First-principles data

According to r²SCAN, Li2PtH3 in Immm, No. 71 has a resistivity at 300 K of a square wire 8 nm wide in r2SCAN of 7.7 μΩ cm.

According to derived from r2SCAN and from Eliashberg theory (on PBEsol's linear response), LuBe5 in P6/mmm has a thermodynamic critical field at 0 K of 2 mT.